Simulation summary

Calculations on the gas-phase reaction [Ta(OMe)5]2 → 2 Ta(OMe)5 with a collision-limit estimate on r2SCAN-D4//PBE0-D3(BJ) (remark: not checked against measurements) yield a log10 of an upper bound on the high-pressure rate constant in s⁻¹ (200 °C) of 6.0, a log10 of an upper bound on the high-pressure rate constant in s⁻¹ (300 °C) of 8.6 and a log10 of an upper bound on the high-pressure rate constant in s⁻¹ (400 °C) of 10.5.
Calculations on the gas-phase reaction Zr(vinyl)4 → Zr(vinyl)3 + vinyl with a collision-limit estimate on ωB97M-V//PBE0-D3(BJ) (remark: not checked against measurements) yield a log10 of an upper bound on the high-pressure rate constant in s⁻¹ (200 °C) of -15.9, a log10 of an upper bound on the high-pressure rate constant in s⁻¹ (300 °C) of -9.9 and a log10 of an upper bound on the high-pressure rate constant in s⁻¹ (400 °C) of -5.6.